[PBE] Au2Cu2In3Sn (space group Pmm2, no. 25), +2% biaxial strain in the (010) plane: volume = 21 Å³ per atom
[PBE+U] Cu3NiO4 (space group Pmn21, no. 31): formation energy = -0.7 eV per atom
[PBEsol] IrAl3 (space group C2/m, no. 12): volume = 14 Å³ per atom
[PBE] Ba2SnTiO6 (space group P4/mmm, no. 123), started as P4/mmm: calculated band gap = 1.8 eV